an As vacancy near the interface of Al2O3 on As-terminated GaAs(001), 9.4 Å into the GaAs from interface 1, the upper As-terminated (001) face of GaAs against Al2O3, at a site bonded to 4 Ga | TASK (remark: one site in one model; shallow levels aren't counted; the defect moves or rebonds away from this site) | charge state with minimum formation energy at the GaAs VBM 1 e | lowest-energy charge state with the Fermi level at the GaAs CBM -3 e